| Compound | Symmetry | Method | Result |
|---|---|---|---|
| SiBr2F10 | P21/c | HSE06 | computed minimum direct energy gap 5.11 eV; computed Eg^SOC 5.01 eV |
| AlGaIrRh | No. 216 | r²SCAN | electronic density of states at the Fermi level N(EF) 0.34 per eV per atom |